Computed values

Formula  Space group  System  Functional  Remark  Result
H₂O₂ on W(110) bearing a (2×1) half layer of O at threefold sites  -  coverage 0.88 per nm², reacted: split into 2 × OH (on W), 1 O-O bond opened  vdW-DF2  not checked against measurements; other products may be lower  reactive adsorption energy from the gas (negative if exothermic) -5.25 eV
amorphous In-Zn-O with In:Zn = 2:1  -  In atom (neighbours O at 2.05, 2.12, 2.15 and 2.22 Å; H at 1.89 Å; nearest metal In at 3.13 Å; 1.89 Å from the defect) at an O vacancy holding one H (charge +1; as H on metal; the missing O was bonded to 3 In and 1 Zn; nearest metals In at 2.0 Å, Zn at 2.2 Å, In at 2.2 Å, In at 2.7 Å and Zn at 3.3 Å)  LAK on r2SCAN geometries  such values missed their lab check, which had only other elements; a learned potential made the glass; the sign means little, as η is near 1  quadrupole coupling C_Q of ¹¹⁵In 149 MHz; field-gradient asymmetry η 0.97
a-SiO₂ with 4.1 surface OH sites per nm²  -  band of the C-C stretch of CH3 bonded to C (mixed with the N-C stretch of CH2 bonded to C and N; rock of CH3 bonded to C; the lower in wavenumber of 2 such; one mode per cell) at the reacting site before the step O-H* + O-Hf(NEtMe)3* → (O)2Hf(NEtMe)2* + HNEtMe (earlier: Hf(NEtMe)4 binds at O-H and loses NEtMe as HNEtMe), A_cell = 1.5 nm²  rev-vdW-DF2  such values missed their lab check in r2SCAN+rVV10; one small patch, and a learned potential made the glass  harmonic wavenumber 870 cm-1
surface reaction CH₃CH(CH₃)OH_ads → CH₃CH(CH₃)O_ads + H_ads on Ru(0001) with 9.8 × 10¹⁴ cm⁻² of preadsorbed O  -  lateral cell area: 1.02 nm²  harmonic transition-state theory on RPBE//rev-vdW-DF2  any barrier to entering the layer is left out; may be too fast, as any rise to the separated fragments isn't counted  log10 of the reaction probability per collision from the gas (300 °C, if the layer doesn't block it) -12.6
gaseous S(NMe2)2⁺  -  doublet, cation of: bis(dimethylamido)sulfur  ωB97X-D3(BJ)  -  zero-point energy 4.548 eV
zirconium diboride  P6/mmm, No. 191  vacancy-mediated migration of silicon, replacing zirconium, with a zirconium-site vacancy as its partner  optB86b-vdW on r2SCAN geometries  the same calculation in r2SCAN missed its lab check; may not be converged with the cell's size  activation energy of diffusion at a fixed vacancy concentration 3.43 eV
zinc-blende InP  F-43m  Cu on In's site, net spin 1 μB at charge -1 and 0 μB at charge -2  DD-r2SCAN  -  mass-weighted displacement ΔQ between the charge states (-1/-2) 2.10 amu^½ Å; largest displacement of an atom between the charge states (-1/-2) 0.07 Å
aqueous equilibrium [Ce(H2O)9]⁴⁺ + SO4²⁻ ⇌ [Ce(SO4)(H2O)7]²⁺ + 2 H2O  -  ligand, in any protonation state: sulfate  PBE0-D3(BJ)/SMD//B3LYP-D4 with no outer waters  the same calculation in ωB97M-V/SMD missed its lab check; the method's mean absolute error on like measurements is 10.0 log units  log10 of the binding constant at 25 °C 22.8
amorphous In-Zn oxide (In:Zn = 1:5)  -  O atom (bonded to 1 In and 2 Zn; 3.70 Å from the defect) at interstitial H (charge +1; as a hydroxyl; nearest metals Zn at 2.3 Å, Zn at 2.4 Å, Zn at 2.5 Å, Zn at 2.5 Å and Zn at 2.8 Å)  DFT-r2SCAN  such values missed their lab check; a learned potential made the glass  quadrupole coupling C_Q of ¹⁷O 3.29 MHz; field-gradient asymmetry η 0.58
β-Si₃N₄(0001) with 6.0 × 10¹⁴ NH₂/cm² and 6.0 × 10¹⁴ NH/cm²  -  etch step (*N)2(*NH)Si(OH) + H2O(g) + NH3(g) → (*N)2Si(OH)2···*NH2 + NH3(g) (H2O adding across the Si-N back bond (to *NH), with NH3 as the proton's relay), 1.50 nm² slab model  r2SCAN+rVV10  this method missed its lab check on barriers; a higher saddle may lie on the way; a lower path may exist; the saddle covers only a later part of the step  activation barrier (from the adsorbed state) 2.65 eV; transition-state energy (relative to the separated reactants) 1.68 eV
α-alumina  R3̄c, No. 167  complex formed by a zinc dopant on an aluminum site and a carbon dopant on an oxygen site, charge 0, spin 1/2, about C1 symmetry, nucleus: Al with 6 O at 1.83 to 1.98 Å, 2.89 Å from the atom with the most spin  DFT-HSE06  this charge is never the stable one; the isotropic part lacks core polarization  principal ²⁷Al hyperfine value (smallest in size) 17.6 MHz; principal ²⁷Al hyperfine value (middle in size) 18.4 MHz; principal ²⁷Al hyperfine value (largest in size) 23.0 MHz
gas-phase reaction CH3CH2N(CH3)CH3 → N(CH3)2 + C2H5  -  -  a collision-limit estimate on ωB97M-V//PBE0-D3(BJ) with Lindemann falloff  not checked against measurements  log10 of an upper bound on the rate constant in s⁻¹ (300 °C, in 100 Pa of N2) -9.0
a single Mg adatom at an A step (with a square microfacet) of Co(0001)  -  -  transition-state theory on RPBE  the same calculation in r2SCAN+rVV10 missed its lab check on barriers; the program warned about an electronic state; only a scale, as the barrier is under 3 kT  rate per path of hopping along the step's foot (250 °C) 2.1e+11 s⁻¹; rate per path of hopping along the step's foot (400 °C) 3.8e+11 s⁻¹
CH₃OH(ads) → CH₃O(ads) + H(ads) on Ir(111) at a CO precoverage of 3.9 nm⁻²  -  lateral cell area: 1.03 nm²  harmonic transition-state theory on rev-vdW-DF2  this method missed its lab check on clean surfaces' barriers; any barrier to entering the layer is left out  log10 of the reaction probability per collision from the gas (300 °C, if the layer doesn't block it) -4.3
aqueous reaction HOOCCOOH + Mo(O)2(OH)(OMo(O)2(OH)) → Mo(O)2(OH)(OC(O)(C(O)(OH))) + Mo(O)2(OH)2  -  undissociated solutes at 1 mol L⁻¹ in pure water, no explicit solvent molecules  ωB97M-V/SMD//B3LYP-D4  checked against only a few measurements  Gibbs energy of reaction at 25 °C 28.1 kJ/mol; electronic energy of reaction 31.2 kJ/mol
gas-phase dissociative electron attachment e⁻ + Hdmamp → (CH3)2NCHC(CH3)2OH⁻ + H  -  parent molecule: 1-dimethylamino-2-methyl-2-propanol  CCSD(T)//ωB97X-D3(BJ)  not checked against measurements  thermochemical threshold energy at 0 K 3.65 eV
Au/Nb(110), single adatom at a close-packed step  -  -  transition-state theory on PBEsol  the same calculation in r2SCAN+rVV10 missed its lab check on barriers  rate per path of descending the step by a hop (25 °C) 4900 s⁻¹; rate per path of descending the step by a hop (100 °C) 220000 s⁻¹; rate per path of descending the step by a hop (250 °C) 1.8e+07 s⁻¹; rate per path of descending the step by a hop (400 °C) 2e+08 s⁻¹
Si vacancy with added 2 H near the interface of HfSiO₄ on Si(001)  -  interface 1 (HfSiO₄ on the upper Si(001) face), 3.1 Å into the Si  DFT-HSE06  one site in one model  net spin moment (charge state +2) 0.00 μB
4H-SiC(0001), with one OH on each top Si atom  -  ordered monolayer of the silanetriol C2H8O3Si (O-H* + R-Si(OH)3 → O-Si(OH)2R* + H2O, R = ethyl), 4.88 molecules per nm², 2 per cell  rev-vdW-DF2  this kind of calculation missed its lab check; on the hexagonally stacked one of this polytype's two terraces; such changes were mostly too negative; the silanes aren't cross-linked; the uncoated slab has two close forms, which differ in work function  change in work function on coating (the step in the vacuum level, with no band bending) -0.17 eV
clean Rh(111)  -  surface Rh atom (bonded to 9 Rh, and to Zn of the adsorbate; level with the adsorbate-free surface's top heavy atom; one of 3 alike) beside the adsorbed product of the step ZnEt* → Zn* + Et* (earlier: ZnEt2 dissociates at its bond to Et), coverage = 1.01/nm2  r2SCAN+rVV10  the product may have lower forms  shortest bond length Rh-Rh 2.64 Å; longest bond length Rh-Rh 2.75 Å; bond length Rh-Zn (to the adsorbate) 2.50 Å
gallium dangling bond back-bonded to three N atoms with an H atom added, near the interface of Si₃N₄ on the polar faces of GaN  -  0.6 Å inside GaN from interface 1, Si₃N₄/GaN on the (0001) Ga face  DFT-HSE06  one site in one model; the defect moves or rebonds away from this site; a lower structure may be missing; not checked against measurements  binding energy (positive if bound) relative to a free H atom (Fermi level at the CBM of GaN) 2.49 eV
bare Ti(0001)  -  C atom (in C5HF4O2; bonded to 2 C and O) of reacted hexafluoroacetylacetone (enol) (split into C5HF4O2 (on Ti), 2 × F (on Ti) and H (on Ti)), coverage 0.84 per nm²  r2SCAN on r2SCAN+rVV10 geometries  other products may be lower  Bader charge of C (ground state) 0.67 e; Bader charge of C (with the core hole, counting its charge) -0.67 e; adsorbate's gain of Bader electrons with the core hole (which overstates the charge transfer) 0.64
cubic boron nitride  -  complex formed by a carbon dopant on a boron site and a carbon dopant on a boron site, lowest formation energy configuration for each q  DFT-r2SCAN  not checked against measurements  lowest principal value of the elastic dipole (positive if it expands the crystal) (charge +1, Fermi level at the valence band top) -7.6 eV; middle principal value of the elastic dipole (positive if it expands the crystal) (charge +1, Fermi level at the valence band top) -7.1 eV; highest principal value of the elastic dipole (positive if it expands the crystal) (charge +1, Fermi level at the valence band top) 15.0 eV
hydroxylated β-Ga2O3(010), with 5.8 terminal OH and 5.8 bridging OH per nm²  -  reaction O-H* + Sn(iPr)(NMe2)3 → O-Sn(iPr)(NMe2)2* + HNMe2 (first ligand exchange), 1.37 nm² cell  RPBE//r2SCAN+rVV10  not checked against measurements  adsorption energy before reaction (negative if bound) 0.64 eV; reaction energy (from the separated reactants to the separated products) -0.16 eV; reaction energy (from the separated reactants to the separated products, at the best site found) 0.85 eV; reaction energy (from the separated reactants to the adsorbed products, before desorption) 0.70 eV; desorption energy of the gaseous product -0.87 eV
amorphous In-Ga-O with In:Ga = 3:1  -  In atom (neighbours O at 2.13, 2.16, 2.19, 2.21 and 2.28 Å; H at 1.97 Å; nearest metal In at 3.23 Å; 1.97 Å from the defect) at an O vacancy holding one H (charge +1; as H on metal; the missing O was bonded to 4 In; nearest metals In at 2.2 Å, In at 2.3 Å, In at 2.3 Å, In at 2.4 Å and In at 3.6 Å)  DFT-r2SCAN  not checked against measurements; a learned potential made the glass; without the cell's charged background, about 0.2 eV higher per unit of positive charge; with the core hole its sign may differ  initial-state In 1s binding-energy shift (relative to its element's mean in the defect-free film) 0.40 eV; initial-state In 1s binding-energy shift (relative to the same atom without the defect) 0.31 eV
the reactant complex of the gas-phase ligand exchange Sc(acac)3 + BH3 → ScH(acac)2 + BH2OC(CH3)(CHC(CH3)(O))  -  singlet; acac: acetylacetonate  ωB97M-V//ωB97X-D3(BJ)  not checked against measurements  enthalpy at 298 K relative to the separated reactants -70.1 kJ/mol
ordered Hf₀.₅Zr₀.₅O₂  Pc, No. 7  interstitial nitrogen atom, M_tot = 1 μ_B at q = +4, M_tot = 0 μ_B at q = +3, metastable state at q = +4  HISS  one charge is never the lowest (negative U); the host itself traps this carrier about as well; this method missed its lab check  transition level above valence band (+4/+3) 0.68 eV; transition level below conduction band (+4/+3) 5.82 eV
amorphous Ga-Zn-O with Ga:Zn = 5:1  -  Ga atom (bonded to 4 O; 3.33 Å from the defect) at an O vacancy holding one H (charge -1; as H on metal; the missing O was bonded to 2 Ga and 1 Zn; nearest metals Ga at 1.4 Å, Ga at 1.8 Å, Zn at 2.8 Å, Ga at 3.2 Å and Ga at 3.3 Å)  DFT-r2SCAN  not checked against measurements; a learned potential made the glass; metals trap two of the electrons; without the cell's charged background, about 0.2 eV higher per unit of positive charge; with the core hole its sign may differ  initial-state Ga 1s binding-energy shift (relative to its element's mean in the defect-free film) 0.17 eV; initial-state Ga 1s binding-energy shift (relative to the same atom without the defect) 0.09 eV
O dangling bond (backed by three Hf) with added H near the interface of amorphous HfO2 on monolayer WS2  -  1.5 Å deep in a-HfO₂, measured from interface 2  r2SCAN+rVV10  one site in one model; a lower structure may be missing; not checked against measurements  passivation reaction energy (negative if exothermic) exchanging atoms with H2 molecules (Fermi level at mid-gap of monolayer WS2) -1.38 eV
gas-phase oxidative addition CuCp + CH3OH → CuH(CH3O)Cp  -  -  ωB97M-V//ωB97X-D3(BJ)  this method missed its lab check on transition metals' reaction enthalpies; a species has a lower, rearranged form  reaction enthalpy at 298 K 82.2 kJ/mol; Gibbs energy of reaction at 100 °C and 1 bar 136.2 kJ/mol; Gibbs energy of reaction at 200 °C and 1 bar 151.3 kJ/mol; Gibbs energy of reaction at 300 °C and 1 bar 166.2 kJ/mol; Gibbs energy of reaction at 400 °C and 1 bar 181.0 kJ/mol
2H-MoSe₂ (P63/mmc) with 6.25% of the Se atoms replaced by O (2.0×10²¹ cm⁻³)  -  bulk vdW solid, neutral dopant array, undoped-host lattice parameters from r2SCAN+rVV10, site point group 3m  r2SCAN+rVV10  not checked against measurements  mean nearest-neighbor distance of O 2.083 Å; displacement of O from the lattice site 0.61 Å; mean nearest-neighbor distance of the replaced atom in the undoped host 2.530 Å
TaN  Fm-3m  free-standing 0.43 nm diameter [100] nanowire, 6 atoms per repeat, as Ta3N3, 300 K, current along the wire  RPBE on rescaled r2SCAN geometries  not checked against measurements  ballistic conductance 2.35 G₀; ballistic conductance per cross-sectional area 1.23 ×10¹⁵ S/m²; ratio to the bulk's ballistic conductance per area 0.848; ratio to the bulk's conductivity (at the same constant relaxation time) 0.468